Computed values

- Hf₂TaNbC₄ [I4/mmm, tetragonal], point defect Nᵢ[0], supercell size: 32 atoms: DFT-r2SCAN maximum host-atom displacement 0.605 Å
- Cr4GeSe8 [F-43m], neutral Se interstitial, 26-atom cell: DFT-r2SCAN maximum host-atom displacement 1.184 Å
- Te₃As₄ [C2/m, monoclinic], point defect Asᵢ[0], supercell size: 42 atoms: rev-vdW-DF2 maximum host-atom displacement 0.326 Å
- Nb3Ru5B2 [P4/mbm], neutral O interstitial, 40-atom cell: DFT-r2SCAN maximum host-atom displacement 0.435 Å
- Na₂AgP [Cmcm, orthorhombic], point defect Agᵢ[0], supercell size: 32 atoms: DFT-r2SCAN maximum host-atom displacement 0.974 Å
- Zr4PN2 [Cmcm], neutral B interstitial, 28-atom cell: DFT-r2SCAN maximum host-atom displacement 0.562 Å
- Ga₃AlP₂Sb₂ [Amm2, orthorhombic], point defect Liᵢ[0], supercell size: 32 atoms: DFT-r2SCAN maximum host-atom displacement 0.132 Å
- YAgPd₆O₈ [Pm3̄, cubic], point defect Hᵢ[0], supercell size: 32 atoms: DFT-r2SCAN maximum host-atom displacement 0.141 Å
- La₅YSb₆ [C2/m, monoclinic], point defect Cuᵢ[0], supercell size: 36 atoms: DFT-r2SCAN maximum host-atom displacement 0.164 Å
- MgTi₅ [P6̄m2, hexagonal], point defect Ti_Mg[0], supercell size: 24 atoms: DFT-r2SCAN maximum host-atom displacement 0.098 Å
- InGa₄BP₆ [P1, triclinic], point defect V_P[0] (site 4 of 6), supercell size: 24 atoms: DFT-r2SCAN maximum host-atom displacement 0.762 Å
- Cr3GaTiSe8 [R3m], neutral Se interstitial, 26-atom cell: DFT-r2SCAN maximum host-atom displacement 1.206 Å
- In₅GaN₄As₂ [Cm, monoclinic], point defect Liᵢ[0], supercell size: 24 atoms: DFT-r2SCAN maximum host-atom displacement 0.111 Å
- RbKCa2Sb2 [P4mm], neutral Rb-on-K antisite, 24-atom cell: DFT-r2SCAN maximum host-atom displacement 0.042 Å
- Ba2Pt6GaGe [R-3m], neutral Pt interstitial, 30-atom cell: DFT-r2SCAN maximum host-atom displacement 1.071 Å
- KHO [P2₁/c, monoclinic], point defect Heᵢ[0], supercell size: 24 atoms: DFT-HSE06 maximum host-atom displacement 0.119 Å